## lithium magnesium fluoride (Li$_2$MgF$_4$) (space group R3m, No. 160)
DFT (r2SCAN) results
formation energy: -3.40 eV/atom

## Gd-Pd compound Gd$_2$Pd (space group Pnma, No. 62)
DFT (r2SCAN) results
formation energy: -0.56 eV/atom

## La-Gd-Ni compound La$_2$GdNi$_6$ (space group I4$_1$/amd, No. 141)
DFT (r2SCAN) results
formation energy: -0.27 eV/atom

## potassium bromoplatinite (space group P4/mmm, No. 123)
DFT (r2SCAN) results
formation energy: -1.30 eV/atom
experiment: formation enthalpy -915 kJ/mol (298 K)